First-principles data

monoclinic Ba5S2Se4Sr (C2/m, no. 12) | HSE06 | theoretical band gap 2.9 eV
tetragonal PtTa7 (I4/mmm, no. 139), -0.5% axial strain in the [100] direction | HSE06 | theoretical band gap 0.0 eV